Simulation summary

Crystal & Symmetry & System & Method & Remark & Result \\
\hline
PbLaBiZrO$_{6}$ & R3, No. 146 & - & DFT-PBEsol & doubtful & hole conductivity effective mass (directional harmonic mean) 2.743 m0 \\
HoAs2O4I & P4/mmm & - & mBEEF & - & theoretical energy gap 0.00 eV \\
SrPt$_{2}$GaAl & I$\bar{4}$m2, No. 119 & - & BLYP & - & theoretical energy gap 0.00 eV \\
Mo$_{2}$NiCuAl$_{4}$ & Amm2, No. 38 & - & DFT-PBEsol & - & DOS near E$_{F}$ (about ±0.2 eV) 0.637 states/eV per atom \\
Zr$_{6}$FeHg$_{5}$ & Immm, No. 71 & - & DFT-PBEsol & - & DOS near E$_{F}$ (about ±0.4 eV) 0.806 states/eV per atom \\
Lu$_{2}$Mo$_{2}$C$_{3}$ & C2/m, No. 12 & ε$_{biax}$ = +1.5% in the (001) plane & PET-OMat-S (machine-learned potential) & - & strain energy 6.530 meV per atom; ⟨σ$_{∥}$⟩ (tension positive) 4.812 GPa \\
HfVNi$_{4}$Si$_{4}$ & Cmmm, No. 65 & fixed HfZrNi$_{4}$Si$_{4}$ cell & DFT-PBEsol & - & theoretical energy gap 0.00 eV \\
Fe$_{2}$PdAl$_{2}$B$_{2}$ & Cmmm, No. 65 & biaxially strained by -2.4% in the (001) plane, cell otherwise fixed & PBEsol+DMFT & - & largest local d moment surviving at long times in the paramagnet 0.632 μB; largest instantaneous d-shell magnetic moment 1.742 μB; mass enhancement factor 2.002 \\